Within MACE-MPA-0 (machine-learned potential), MgAg$_{2}$GeS$_{4}$ (space group Pmn2$_{1}$, no. 31) is found to have a bulk modulus of 51 GPa.
A neutral lanthanum vacancy (V$_{\mathrm{La}}$) (site 1 of 2) in La$_{6}$NSe$_{3}$S$_{2}$ (space group C2/m, no. 12) (simulation box of 36 atoms) was studied in r2SCAN+SOC, where its density of states within about 0.4 eV of the Fermi level equals 0.412 states/eV per atom.
Within DFT-r2SCAN, V$_{7}$Co (space group I4/mmm, no. 139) is found to have a density of states within about 0.2 eV of the Fermi level of 0.866 states/eV per atom.
The (10-10) surface of Sc3ZnAl3Si2 (space group P-62m) (11.6 Å film) was studied in HISS, where its work function equals 3.3 eV.
A molybdenum dopant on a titanium site (Mo$_{\mathrm{Ti}}$) in TiRu$_{2}$Ni$_{2}$Al$_{3}$ (space group Cm, no. 8) (1 out of 4) was studied in DFT-PBEsol (remark: doubtful: it relaxed to a cell whose proportions differ from the given one's by over 8%), where its substitution energy equals 2.1 eV.
Within DFT-HSE06, Mg$_{3}$SnSTe$_{2}$Se (space group Cm, no. 8) is found to have a formation energy of -0.9 eV per atom.
The (001) surface of ScIrO4 (space group P21/c) (7.0 Å film) was studied in DFT-HSE06, where its calculated band gap equals 0.5 eV.
Li$_{2}$InSbSe$_{4}$(100) surface (space group I-4m2, no. 119) (11.1 Å thin film) was studied in DFT-r2SCAN, where its electron affinity equals 4.6 eV.